First-principles data

HSE06 gives a neutral vacancy on the gallium sublattice (5-fold site) in tetragonal La2Rh4ZnGa3 (P-4m2, #115) (30-atom supercell) a density of states within about 0.4 eV of the Fermi level of 0.362 states/eV per atom.
HSEsol gives tetragonal ScTi2Ir9 (P4/mmm, #123) a density of states within about 0.4 eV of the Fermi level of 0.662 states/eV per atom.
HSE06 gives Ta substituting for Y (13-fold site) in Y4Ir3Au (P4/mmm) (25% Ta) a density of states within about 0.4 eV of the Fermi level of 0.464 states/eV per atom.
HSE06 predicts that a neutral vacancy on the arsenic sublattice in tetragonal SrRu2GeAs (I4mm, #107) (25-atom supercell) has a density of states within about 0.4 eV of the Fermi level of 0.343 states/eV per atom.
PBEsol gives monoclinic ZrPdGe (P2_1/m, #11) a density of states within about 0.4 eV of the Fermi level of 0.357 states/eV per atom, a shear modulus (Hill average) of 85.10 GPa, a Young's modulus (Hill average) of 218.3 GPa, a Poisson's ratio (Hill average) of 0.283, a longitudinal speed of sound in a polycrystal of 5.608 km/s and a transverse speed of sound in a polycrystal of 3.086 km/s.
PBEsol predicts that Y substituting for Ti in TiAu2 (I4/mmm) (1 in 9) has a density of states within about 0.4 eV of the Fermi level of 0.630 states/eV per atom, a spin polarisation near the Fermi level of 19.45 %, a net spin moment of the cell of 2.203 μB and a largest spin moment on one atom of 0.314 μB.
HSEsol gives tetragonal SrY2Sn9 (P4/mmm, #123) a density of states within about 0.4 eV of the Fermi level of 0.399 states/eV per atom.
BLYP gives Sc4AsBi3 (Cmmm) a density of states within about 0.4 eV of the Fermi level of 0.242 states/eV per atom.